DFT results

Au monomer at a close-packed step on Cu(100) | r2SCAN+rVV10 | nearest-neighbor Cu distance at the step foot 2.55 angstrom | Bader charge at the foot of the step -0.41 e | Hirshfeld spin moment, absolute value, at the step's foot 0.00 μB